| Crystal | Space group | Theory | Result |
|---|---|---|---|
| VRuYO₆ | P2₁/c, No. 14 | r2SCAN | largest atomic moment 1.17 μB |
| Ru₄Fe₃Ta | P6̄m2, No. 187 | r2SCAN | largest atomic moment 2.79 μB; magnetisation 0.00 T; size of the spin polarisation at Fermi level 0.00 %; lead of parallel spins over the best other order -128 meV per magnetic atom |